Relaxed structures from a DFT study of atomic Al adsorbed on Al/Cu-terminated θ-CuAl2(101)

They can include metastable forms and reference structures, such as a clean host or a free molecule. Learned potentials proposed many of the starting structures, and made any amorphous part.

A slab (Al49Cu24), relaxed in rev-vdW-DF2 with the first 30 atoms held:
73
Lattice="12.0884 0 0 -3.0221 11.6434 0 0 0 20" pbc="T T F"
Al 3.979 2.763 6
Al 10.023 2.763 6
Al 0.957 6.644 6
Al 7.001 6.644 6
Al -2.065 10.525 6
Al 3.979 10.525 6
Cu 0 1.254 6.348
Cu 6.044 1.254 6.348
Cu 3.022 5.135 6.348
Cu 9.066 5.135 6.348
Cu 0 9.016 6.348
Cu 6.044 9.016 6.348
Al 0.957 3.626 6.696
Al 7.001 3.626 6.696
Al 3.979 7.507 6.696
Al 10.023 7.507 6.696
Al 0.957 11.388 6.696
Al 7.001 11.388 6.696
Al 2.065 1.235 7.896
Al 8.11 1.235 7.896
Al -0.957 5.116 7.896
Al 5.088 5.116 7.896
Al 2.065 8.997 7.896
Al 8.11 8.997 7.896
Cu 3.022 3.607 8.244
Cu 9.066 3.607 8.244
Cu 0 7.488 8.244
Cu 6.044 7.488 8.244
Cu 3.022 11.369 8.244
Cu 9.066 11.369 8.244
Al 5.068 2.075 8.589
Al 11.112 2.079 8.607
Al 2.046 5.957 8.588
Al 8.086 5.955 8.599
Al -0.982 9.838 8.587
Al 5.068 9.849 8.585
Al 3.981 7.465 9.731
Al 0.966 11.323 9.743
Al 0.963 3.569 9.768
Al 7.016 3.569 9.775
Al 10.038 7.446 9.763
Al 7.009 11.333 9.764
Cu 9.051 2.046 10.15
Cu 3.007 9.811 10.147
Cu 3.002 2.052 10.155
Cu -0.011 5.924 10.155
Cu 6.028 5.918 10.17
Cu 9.046 9.805 10.155
Al 4.014 4.421 10.355
Al 0.96 0.493 10.504
Al 7.043 0.482 10.501
Al 10.007 4.388 10.494
Al 0.956 8.273 10.495
Al 7.003 8.258 10.508
Al 5.072 1.95 11.603
Al -1.012 9.737 11.649
Al 11.059 2.01 11.676
Al 2.011 5.894 11.67
Al 8.053 5.868 11.657
Al 5.041 9.755 11.654
Cu 3.034 0.399 12.004
Cu 9.092 0.423 12.048
Cu -0.031 4.315 12.022
Cu 3.025 8.2 12.022
Cu 9.071 8.179 12.037
Cu 6.016 4.292 12.108
Al 7.74 2.529 12.348
Al 4.728 6.497 12.322
Al 1.651 10.272 12.34
Al 7.701 10.272 12.348
Al 1.587 2.485 12.351
Al -1.381 6.395 12.361
Al 3.691 4.023 13.061
